Calculations on CdCl2-type cobalt chloride (uniaxial ε_[11$\bar{2}$0] = +1.6%, ε$_⊥$ = 0) with vdW-DF-C09 yield a lowest ω$_{opt}$(Γ) (< 0 if imaginary) of 163.6 cm^-1. Calculations on InGaAl2O6 (space group Cm) (-3% biaxial strain in the (010) plane) with PBEsol yield a lowest ω$_{opt}$(Γ) (< 0 if imaginary) of 93.81 cm^-1. With PBE+D3(BJ), we obtain for LiAuSe (space group P63/mmc) (remark: doubtful: it relaxed to a cell whose proportions differ from the given one's by over 8%) a lowest ω$_{opt}$(Γ) (< 0 if imaginary) of -77.41 cm^-1. Calculations on cadmium diarsenide (CdAs$_2$) (space group No. 98) with r2SCAN yield a lowest ω$_{opt}$(Γ) (< 0 if imaginary) of 53.18 cm^-1. With PET-OMAD-S (machine-learned potential), we obtain for Ta2V2C3Si (space group R3m) a lowest ω$_{opt}$(Γ) (< 0 if imaginary) of 74.86 cm^-1. With rigid-ion Morse (force field), we obtain for SnGe$_2$SiO$_8$ (space group No. 65) a lowest ω$_{opt}$(Γ) (< 0 if imaginary) of 120.0 cm^-1. Calculations on Sn$_3$PtS$_8$ (space group No. 166) (+0.8% (0001) biaxial strain) with PBEsol yield a lowest ω$_{opt}$(Γ) (< 0 if imaginary) of 65.24 cm^-1. With PBEsol, we obtain for CsCdI$_2$Br (space group No. 47) (uniaxially strained by +1.2% along [010]) a lowest ω$_{opt}$(Γ) (< 0 if imaginary) of 25.22 cm^-1 and an average high-frequency dielectric constant of 4.560. Calculations on KCuH$_3$ (space group No. 140) with r2SCAN (remark: doubtful: the cell's symmetry or starting geometry may have kept it from a lower structure) yield a lowest ω$_{opt}$(Γ) (< 0 if imaginary) of -326.8 cm^-1. Calculations on In2SeS (space group P3m1) with LDA yield a lowest ω$_{opt}$(Γ) (< 0 if imaginary) of 25.38 cm^-1. Calculations on In$_2$AsP (space group No. 115) (-1.2% (001) biaxial strain) with r2SCAN yield a lowest ω$_{opt}$(Γ) (< 0 if imaginary) of 59.45 cm^-1. Calculations on In$_6$NP$_3$Sb$_2$ (space group No. 156) with MACE-MPA-0 (machine-learned potential) yield a lowest ω$_{opt}$(Γ) (< 0 if imaginary) of 20.08 cm^-1. Calculations on zirconium ditelluride (ZrTe$_2$) (space group No. 164) (cell parameters taken from IrTe$_2$) with rVV10 yield a lowest ω$_{opt}$(Γ) (< 0 if imaginary) of 130.1 cm^-1. Calculations on 4H-silicon carbide (space group No. 186) (+0.5% (0001) biaxial strain) with PBE yield a lowest ω$_{opt}$(Γ) (< 0 if imaginary) of 190.9 cm^-1. With PBE, we obtain for GaAl$_2$N$_2$As (space group No. 156) a lowest ω$_{opt}$(Γ) (< 0 if imaginary) of 83.49 cm^-1. With r2SCAN, we obtain for TiW (space group No. 65) (uniaxially strained by -3% along [010]) a lowest ω$_{opt}$(Γ) (< 0 if imaginary) of 151.5 cm^-1.